First-principles data

Task: estimate the LAK on r2SCAN geometries result for an In atom (bonded to 4 O; to 5 O without the defect; 3.37 Å from the defect) at an O vacancy holding two H (charge +2; as one H on metal and a hydroxyl; the missing O was bonded to 2 In and 1 Zn; nearest metals In at 2.0 Å, Zn at 2.5 Å, Zn at 2.8 Å, Zn at 3.7 Å and Ga at 4.0 Å) in a-InGaZnO4 (low density, 4.75 g/cc) (remark: such values missed their lab check, which had only other elements; a learned potential made the glass; includes a lasting rearrangement of the glass).
Answer: quadrupole coupling C_Q of ¹¹⁵In -294 MHz